monoclinic Ta₂Mo₉ (#12) was studied in r²SCAN, where its mean Bader effective charge QB of Ta equals 0.60 e and its mean Bader effective charge QB of Mo equals -0.13 e.
Within r2SCAN+rVV10, orthorhombic Pb₂(HF₂)F₃ (#63) is found to have a mean Bader effective charge QB of Pb of 1.61 e, a mean Bader effective charge QB of H of 0.74 e and a mean Bader effective charge QB of F of -0.79 e.
triclinic C₁₅H₁₈N₂O₂S (#2) was studied in r2SCAN+rVV10, where its mean Bader effective charge QB of C equals 0.08 e, its mean Bader effective charge QB of H equals 0.07 e, its mean Bader effective charge QB of O equals -1.40 e, its mean Bader effective charge QB of N equals -1.44 e and its mean Bader effective charge QB of S equals 3.19 e.
tetragonal Ce₂MgSi₂ (#127) was studied in r²SCAN, where its mean Bader effective charge QB of Ce equals 1.23 e, its mean Bader effective charge QB of Mg equals 0.90 e and its mean Bader effective charge QB of Si equals -1.69 e.
Within r²SCAN, tetragonal SrMgAg₂Al (#119) is found to have a mean Bader effective charge QB of Sr of 1.39 e, a mean Bader effective charge QB of Mg of 1.42 e, a mean Bader effective charge QB of Ag of -1.62 e and a mean Bader effective charge QB of Al of 0.43 e.
Within r²SCAN, tetragonal Nb₄Rh₅As₅ (#82) is found to have a mean Bader effective charge QB of Nb of 1.45 e, a mean Bader effective charge QB of Rh of -0.72 e and a mean Bader effective charge QB of As of -0.44 e.
orthorhombic BaLaAgTe₂Se (#63) was studied in r2SCAN+rVV10, where its mean Bader effective charge QB of Ag equals 0.07 e, its mean Bader effective charge QB of Ba equals 1.44 e, its mean Bader effective charge QB of La equals 1.76 e, its mean Bader effective charge QB of Te equals -1.08 e and its mean Bader effective charge QB of Se equals -1.11 e.
monoclinic TlCuAsSe₃ (#11) was studied in r2SCAN+rVV10, where its mean Bader effective charge QB of Tl equals 0.57 e, its mean Bader effective charge QB of Cu equals 0.40 e, its mean Bader effective charge QB of As equals 0.66 e and its mean Bader effective charge QB of Se equals -0.54 e.
monoclinic RbPdF₄ (#15) was studied in r²SCAN, where its mean Bader effective charge QB of Rb equals 0.93 e, its mean Bader effective charge QB of Pd equals 1.62 e and its mean Bader effective charge QB of F equals -0.64 e.
Within r²SCAN, tetragonal SrIrPdGaSn (#129) is found to have a mean Bader effective charge QB of Sr of 1.43 e, a mean Bader effective charge QB of Ir of -1.48 e, a mean Bader effective charge QB of Pd of -0.74 e, a mean Bader effective charge QB of Ga of 0.27 e and a mean Bader effective charge QB of Sn of 0.52 e.
Within r2SCAN+rVV10, triclinic C₉H₉NO₂S (#2) is found to have a mean Bader effective charge QB of C of 0.06 e, a mean Bader effective charge QB of H of 0.11 e, a mean Bader effective charge QB of O of -1.39 e, a mean Bader effective charge QB of N of -1.32 e and a mean Bader effective charge QB of S of 2.62 e.
Within r²SCAN, BaRh2Zn (Pmmn) is found to have a mean Bader effective charge QB of Ba of 1.24 e, a mean Bader effective charge QB of Rh of -0.68 e and a mean Bader effective charge QB of Zn of 0.11 e.
Within r²SCAN, monoclinic Ca₃Zn₂Al₄ (#12) is found to have a mean Bader effective charge QB of Ca of 1.32 e, a mean Bader effective charge QB of Zn of -1.16 e and a mean Bader effective charge QB of Al of -0.41 e.
orthorhombic YW₂Fe₁₀ (#71) was studied in r²SCAN, where its mean Bader effective charge QB of Y equals 1.67 e, its mean Bader effective charge QB of W equals 0.07 e and its mean Bader effective charge QB of Fe equals -0.18 e.
Ba2InSnTe5 (Cmc21) was studied in r2SCAN+rVV10, where its mean Bader effective charge QB of Ba equals 1.41 e, its mean Bader effective charge QB of In equals 0.79 e, its mean Bader effective charge QB of Sn equals 0.77 e and its mean Bader effective charge QB of Te equals -0.87 e.
Within r²SCAN, tetragonal WO₃ (tungstia) (#113) is found to have a mean Bader effective charge QB of W of 3.19 e and a mean Bader effective charge QB of O of -1.06 e.
monoclinic Na₄ScNp₃N₈ (#12) was studied in r²SCAN, where its mean Bader effective charge QB of Na equals 0.84 e, its mean Bader effective charge QB of Sc equals 1.93 e, its mean Bader effective charge QB of Np equals 2.26 e and its mean Bader effective charge QB of N equals -1.51 e.
Within r2SCAN+rVV10, monoclinic C₈H₆BrNS₂ (#4) is found to have a mean Bader effective charge QB of C of 0.05 e, a mean Bader effective charge QB of H of 0.08 e, a mean Bader effective charge QB of N of -1.26 e, a mean Bader effective charge QB of S of 0.23 e and a mean Bader effective charge QB of Br of -0.10 e.
Within r²SCAN, hexagonal YZn₂Ga (#194) is found to have a mean Bader effective charge QB of Y of 1.60 e, a mean Bader effective charge QB of Zn of -0.50 e and a mean Bader effective charge QB of Ga of -0.60 e.
Within r2SCAN+rVV10, C14H11F6N2OP (P-1) is found to have a mean Bader effective charge QB of C of 0.23 e, a mean Bader effective charge QB of H of 0.15 e, a mean Bader effective charge QB of P of 4.00 e, a mean Bader effective charge QB of O of -1.23 e, a mean Bader effective charge QB of N of -1.36 e and a mean Bader effective charge QB of F of -0.83 e.
triclinic Cu₂Co(AsO₄)₂ (#2) was studied in r2SCAN+U, where its mean Bader effective charge QB of Cu equals 1.31 e, its mean Bader effective charge QB of Co equals 1.45 e, its mean Bader effective charge QB of As equals 2.81 e and its mean Bader effective charge QB of O equals -1.21 e.
trigonal Y₃Rh₉GeB₂ (#164) was studied in r²SCAN, where its mean Bader effective charge QB of Y equals 1.80 e, its mean Bader effective charge QB of Rh equals -0.63 e, its mean Bader effective charge QB of Ge equals 0.18 e and its mean Bader effective charge QB of B equals 0.03 e.
tetragonal SrIrPtGe₂ (#129) was studied in r²SCAN, where its mean Bader effective charge QB of Sr equals 1.42 e, its mean Bader effective charge QB of Ir equals -0.82 e, its mean Bader effective charge QB of Pt equals -1.24 e and its mean Bader effective charge QB of Ge equals 0.32 e.
Within r²SCAN, Fe3Al8 (C2/c) is found to have a mean Bader effective charge QB of Fe of -3.60 e and a mean Bader effective charge QB of Al of 1.35 e.